Calculated properties

At the DFT-r2SCAN level, NbTaLiNaO6 [R3] (remark: doubtful: it includes the strain energy of another functional's geometry) shows a ΔH_mix relative to NaLiNb2O6 (R3) and NaLiTa2O6 (R3) of 2.959 meV atom⁻¹.